Calculated properties

At the ωB97X-D3(BJ) level, gaseous GeCl3(dmp)⁺ (doublet, cation of: trichloro(3-dimethylaminopropyl)germane) shows a shortest Ge-Cl distance (center to ligand) of 2.100 Å, a longest Ge-Cl distance (center to ligand) of 2.143 Å, a Ge-C distance (center to ligand) of 1.939 Å, a Ge-N distance of 3.673 Å, a smallest C-Ge-Cl angle of 110 degrees and a largest C-Ge-Cl angle of 112 degrees.